Simulation summary

## α-GeTe, +3.6% shear strain between [11-20] and [1-100]
optPBE-vdW results
energy relative to the unstrained structure: 3.695 meV atom⁻¹
shearing stress: 1.120 GPa